Simulation summary

Compound	System	Functional	Remark	Mean bond length of Ba [Å]	Shortest bond of Ba [Å]	Effective coordination number of Ba	Largest displacement of Ba from its ideal site [Å]	Mean bond length of Zr [Å]	Shortest bond of Zr [Å]
Si-substituted perovskite BaZrO3 (1 Si on Zr sites per 8 formula units)	zero stress, space group Cm	r2SCAN+rVV10	not checked against measurements; its symmetry isn't settled	2.931	2.848	11.9	0.08	2.084	2.058